DFT results

With HSE06 hybrid DFT, we obtain for I-42d magnesium germanium arsenide (100) on an I-42d magnesium germanium phosphide (001) substrate, fit 4 (remark: not checked against measurements) a hole barrier from MgGeAs<sub>2</sub> into MgGeP<sub>2</sub> of 0.29 eV and an electron barrier from MgGeP<sub>2</sub> into MgGeAs<sub>2</sub> of -0.27 eV.
With r2SCAN with hybrid band edges, we obtain for amorphous Ga0.6Ti0.4O1.46N0.16 on 4H-SiC (remark: a learned potential made the glass; this method failed a lab check: barrier for electrons) a conduction band discontinuity (Ga<sub>0.6</sub>Ti<sub>0.4</sub>O<sub>1.46</sub>N<sub>0.16</sub> relative to 4H-SiC) of -0.132 eV.
With r2SCAN with HSE06 band edges, we obtain for the crystalline molybdenum/amorphous hafnium silicate interface, interfacial oxygen 7 nm⁻² (remark: a learned potential made the glass; doubtful) a Schottky barrier Φ<sub>p</sub> of 3.545 eV.
With r2SCAN meta-GGA, we obtain for an YGa<sub>2</sub> contact to 3C-SiC(001) an interfacial energy of 1.38 J m⁻².